Calculated properties

When tetragonal WGe (P4/nmm) is calculated with HSE (remark: without LO-TO splitting), the highest phonon wavenumber at q = 0 (without LO–TO splitting) is 238 cm-1.